DFT results

r2SCAN gives Ge on In's site at the P core of the perfect 60° dislocation in InP (F-43m) (Burgers vector 1/2⟨110⟩, line along ⟨110⟩, glide plane (111), core structure: glide set, with a 5/7 ring and a single period, one defect per 16.7 Å of line) (remark: this method missed its lab check in Si; includes the potential of a charged line, which depends on the cell) a binding energy to the dislocation (positive if they attract, Fermi level 0.53 eV above the valence band) of 0.71 eV and a binding energy to the dislocation (positive if they attract, Fermi level 0.89 eV above the valence band) of 0.71 eV.